| Compound | System | Functional | Remark | Isotropic part of the ⁷⁵As hyperfine interaction [MHz] | Axial component T of the As-75 hyperfine tensor (A∥ = a_iso + 2T) [MHz] |
|---|---|---|---|---|---|
| cubic GaAs | As-site Si adjacent to Ga on the As site, charge 0, spin 1/2, about C1 symmetry, nucleus: As with 4 Ga at 2.45 to 2.47 Å, 4.04 Å from the atom with the most spin | PBEsol on HSE06 geometries | sensitive to the k-mesh; the isotropic part lacks core polarization; in a test radical the isotropic part was over 25% off the all-electron value | 25.9 | 20.4 |